Formula & System & Method & Result \\
\hline
second intermediate in the aqueous cleavage of the Si-N bond of Si(NHSiH3)3-NH2 (a cluster model of silicon nitride) by HF with H3O⁺ & 3 further explicit waters, etchant at 1 mol/L, its parts already together, associative path; at this point: adduct & ωB97M-V/SMD//B3LYP-D4 & Si(central)–N(leaving) Wiberg index 0.46; net atomic charge of the silicon centre from intrinsic atomic orbitals 1.76 e; leaving-nitrogen IAO charge -0.77 e; Si-F Wiberg bond order (new bond) 0.45 \\
the third intermediate in the aqueous cleavage of the Si-N bond of SiF2-NH in the ring SiF2NH(SiH2NH)2 (a cluster model of silicon nitride) by F⁻ & 3 further explicit waters, etchant at 1 mol/L, associative path; at this point: adduct & ωB97M-V/SMD//B3LYP-D4 & Si(central)–N(leaving) Wiberg index 0.38; net atomic charge of the silicon centre from intrinsic atomic orbitals 1.88 e; leaving-nitrogen IAO charge -0.94 e; Si-O Wiberg bond order (new bond) 0.59 \\
the fourth transition state in the aqueous cleavage of the Si-N bond of SiF3-N(SiH3)2 (a cluster model of silicon nitride) by water (helped by H2SO4) & 3 further explicit waters, etchant at 1 mol/L, its parts already together, associative path; at this point: Si-O breaks and 2 H transfers & ωB97M-V/SMD//B3LYP-D4 & Si(central)–N(leaving) Wiberg index 0.54; net atomic charge of the silicon centre from intrinsic atomic orbitals 1.99 e; leaving-nitrogen IAO charge -1.09 e \\
the third intermediate in the aqueous cleavage of the Si-N bond of Si(NH2)3-NHSiH3 (a cluster model of silicon nitride) by acid hydrolysis with H3O⁺ & 3 further explicit waters, etchant at 1 mol/L, associative path; at this point: adduct & ωB97M-V/SMD//B3LYP-D4 & Si(central)–N(leaving) Wiberg index 0.68; net atomic charge of the silicon centre from intrinsic atomic orbitals 1.72 e; leaving-nitrogen IAO charge -1.19 e \\
solute Si(NHSiH3)F2-NHSiH3 in liquid H2O & unreacted, with the bond to be attacked shown as a dash & ωB97M-V/SMD//B3LYP-D4 & Si(central)–N(leaving) Wiberg index 0.83; net atomic charge of the silicon centre from intrinsic atomic orbitals 1.96 e; leaving-nitrogen IAO charge -1.21 e; highest occupied MO energy -10.273 eV; E_LUMO (possibly a diffuse state) 0.793 eV \\
first intermediate in the aqueous cleavage of the Si-N bond of SiCl(OH)2-NHSiH3 (a cluster model of nitride with leftover Cl) by water & 3 further explicit waters, in pure water, associative path; at this point: adduct & ωB97M-V/SMD//B3LYP-D4 & Si(central)–N(leaving) Wiberg index 0.79; net atomic charge of the silicon centre from intrinsic atomic orbitals 1.75 e; leaving-nitrogen IAO charge -1.19 e \\
transition state 1 of the aqueous Si(NH2)F2-N(SiH3)2 + H3PO4 reaction (Si-N cleavage, silicon nitride cluster model) & 3 further explicit waters, etchant at 1 mol/L, associative path; at this point: Si-O forms and H transfer & ωB97M-V/SMD//B3LYP-D4 & Si(central)–N(leaving) Wiberg index 0.75; net atomic charge of the silicon centre from intrinsic atomic orbitals 1.90 e; leaving-nitrogen IAO charge -1.34 e; WBI of the forming Si–O bond 0.23 \\
sixth transition state in the aqueous cleavage of the Si-N bond of Si(NH2)2(OH)-NHSiH3 (a cluster model of silicon nitride) by water (helped by H3PO4) & 3 further explicit waters, etchant at 1 mol/L, associative path; at this point: H transfer & ωB97M-V/SMD//B3LYP-D4 & Si(central)–N(leaving) Wiberg index 0.61; net atomic charge of the silicon centre from intrinsic atomic orbitals 1.82 e; leaving-nitrogen IAO charge -1.05 e \\